(100)-oriented Cu2ZnAl2 surface [Pmmn], 8.1 Å film
functional: GGA-PBEsol
surface energy: 1.42 J/m2

(10-10)-oriented Mg3Y3Zn2Al surface [P-62m], 6.6 Å film
functional: HSE
remark: doubtful: it includes the strain energy of another functional's geometry
surface energy: 1.29 J/m2

TaTiV2Si2 [P4mm]
functional: PET-MAD-S 1.6 (machine-learned potential)
energy of mixing from TaVSi and TiVSi in the P4/nmm structure: -4.353 meV/atom

Zr6AlGa2N3 [C2/m]
functional: r²SCAN
transverse speed of sound in a polycrystal: 3.618 km/s
elastic Debye temperature: 473.5 K

KGeO6I [P312], (11-20) surface, 7.6 Å film
functional: HSE
calculated smallest direct gap: 2.792 eV

Ta2NbO6 [P42/mnm], (001) surface, 13.0 Å film
functional: PBEsol+DMFT
calculated band gap: 0.00 eV

NdRu2Ge2 [I4/mmm], (100) surface, 6.3 Å film
functional: TASK
density of states within about 0.2 eV of the Fermi level: 0.608 states/eV per atom

La2PTe [R3m]
functional: GGA-PBEsol
elastic Debye temperature: 256.5 K

Ga2Al3As5 [Cm]
functional: vdW-DF3-opt2
remark: doubtful: it includes the strain energy of another functional's geometry
formation energy: -0.42 eV/atom

Cs2MnCl6 [Fm-3m], (110) surface, 3.6 Å film
functional: HSE
mean distance to the nearest neighbour: 2.547 Å
distance between the film's outermost nuclei: 3.240 Å
shortest distance between two atoms: 2.287 Å

Bi2Si3O9 [P63/m], gold at the silicon position, 1 in 6
functional: HISS
calculated widest gap near the Fermi level: 2.303 eV
calculated gap between filled and empty levels: 2.029 eV
net spin moment of the cell: 1 μB
largest spin moment on one atom: 0.316 μB

Sc2Rh5CuB2 [P4/mbm], nickel at the copper position, 1 in 4
functional: r²SCAN
lattice constant a: 9.221 Å
lattice constant c: 3.041 Å
mean distance from the doped site to its 8 nearest neighbours: 2.551 Å
change in volume per atom: -0.118 %